First-principles data

compound	case	theory	shortest interfacial Cl–Co bond, adsorbate Cl to surface Co [angstrom]	longest Cl-Si bond length in the adsorbate [angstrom]
SiCl4 adsorbed on Co/Si-terminated CoSi(100) precovered with 1.3 iPr-amd per nm²	1.56 nm² cell, iPr-amd: N,N'-diisopropylacetamidinate	rev-vdW-DF2	2.41	2.07